Calculated properties

Crystal, System, Method, Remark, "ε(+3/+2) − E_VBM, a-In3GaZn2O8 [eV]"
In-site W near the a-HfO2/a-In3GaZn2O8 interface, 6.6 Å into the a-In3GaZn2O8 from interface 1, TASK, one site in one model; one charge is only metastable; the glass itself may hold the carrier; the same calculation in HSE06 missed its lab check, 2.08